the reaction Si2Cl6* → SiCl2SiCl3* + Cl* on Si-terminated Mo3Si(110) precovered with 14.8 F per nm², 1.35 nm² cell
functional: harmonic transition-state theory on optB88-vdW//rev-vdW-DF2
remark: the same calculation in rev-vdW-DF2 missed its lab check on clean surfaces' barriers; the surface itself rearranges; the layer rearranges into a lower form than its reference; the layer has a lower arrangement that the search missed; counts from the reactant's rearranged layer; the top may be too high, as its layer is in a higher form than the reactant's; may include a further rebuilding of the surface; a lower path may have been missed; may be too fast, as any rise to the separated fragments isn't counted
log10 of the forward rate constant in s⁻¹ (200 °C): -14.7
log10 of the forward rate constant in s⁻¹ (300 °C): -10.1
log10 of the forward rate constant in s⁻¹ (400 °C): -6.9

amorphous InGaZnO_x (In/Ga/Zn molar ratio 3/2/1), In atom (bonded to 6 O; to 5 O without the defect; 2.60 Å from the defect) at interstitial H (charge +1; as a hydroxyl; nearest metals In at 2.6 Å, In at 2.7 Å, In at 2.7 Å, Ga at 2.8 Å and In at 3.0 Å)
functional: LAK on r²SCAN geometries
remark: such values missed their lab check, which had only other elements; a learned potential made the glass
quadrupole coupling C_Q of ¹¹⁵In: -261 MHz

Si-doped α-Ga₂O₃ (R-3c) with 6.25% of the Ga sites substituted (2.6×10²¹ cm⁻³), periodic array of neutral dopants, at the undoped r2SCAN lattice, site symmetry 3
functional: DFT (r2SCAN)
remark: not checked against measurements
mean nearest-neighbor distance of Si: 1.827 Å
shortest nearest-neighbor distance of Si: 1.765 Å
longest nearest-neighbor distance of Si: 1.890 Å
displacement of Si from the lattice site: 0.11 Å
mean nearest-neighbor distance of the replaced atom in the undoped host: 1.999 Å

amorphous ternary oxide containing gallium and zinc in a mole ratio of 1 to 1, Zn atom (bonded to 4 O; 3.53 Å from the defect) (the lower in coupling of 2 such) at an O vacancy holding one H (charge -1; as H on metal; the missing O was bonded to 2 Ga and 1 Zn; nearest metals Ga at 1.7 Å, Ga at 2.0 Å, Zn at 2.2 Å, Ga at 3.6 Å and Ga at 3.6 Å)
functional: DFT (r2SCAN)
remark: such values missed their lab check; a learned potential made the glass; metals trap two of the electrons
quadrupole coupling C_Q of ⁶⁷Zn: 9.9 MHz
field-gradient asymmetry η: 0.34